[HISS] Hf2AsP (P63/mmc), neutral As vacancy, 32-atom cell: mean density of states in a window of roughly ±0.4 eV centred on EF = 0.263 states/eV per atom
[hybrid DFT (HSE06)] Pt5In2 (Cccm) (remark: doubtful: it includes the strain energy of another functional's geometry): ΔHf = -0.50 eV atom⁻¹
[DFT (PBEsol)] Hf6FeNi (I4/mmm) (remark: without LO-TO splitting): highest phonon wavenumber at q = 0 (without LO–TO splitting) = 158 cm⁻¹
[DFT (r2SCAN)] HgIn2PbBr4 (C2/m): bulk modulus B = 16 GPa
[DFT (PBEsol)] V7Co6 (R-3m), (10-11) surface plane, t_film = 8.0 Å: surface energy σ = 3.34 J/m^2
[DFT (r2SCAN)] fergusonite LaNbO4 (C2/c), V substituting for Nb, 1 in 4 (remark: doubtful: it includes the strain energy of another functional's geometry): substitution energy E_sub = 1.37 eV
[hybrid DFT (HSE06)] Mg4ZrNb3N8 (R-3m), W substituting for Nb, 1 in 6: substitution energy E_sub = 2.16 eV
[HISS] Ag3PTe4 (Pmn21), (110) surface, 11.3 Å film: ionization potential = 5.71 eV
[DFT (r2SCAN)] N-phase sodium niobate, Pb_Na, substituted fraction x = 1/8: calculated largest energy gap near the Fermi level = 2.330 eV, calculated E_gap (HOMO-LUMO) = 0.000 eV; vs expt.: undoped NaNbO3 (Pbcm): band gap 3.28 eV (approximate)
[DFT (r2SCAN)] CdSe (Fm-3m), Gd substituting for Cd, 1 in 16 (remark: doubtful: it includes the strain energy of another functional's geometry): substitution energy E_sub = -3.73 eV
[HSE06+D3(BJ)] AsP2S6 (P-31m): mean density of states in a window of roughly ±0.4 eV centred on EF = 0.268 states/eV per atom
[DFT (r2SCAN)] HfTaNi6 (P-6m2), Pd_Ni (site 1 of 2), substituted fraction x = 1/18: mean density of states in a window of roughly ±0.4 eV centred on EF = 0.432 states/eV per atom